When ordered Al$_{0.5}$In$_{0.5}$P (P4/mmm) is calculated with SevenNet-l3i5 (machine-learned potential), the energy of formation is -0.10 eV/atom.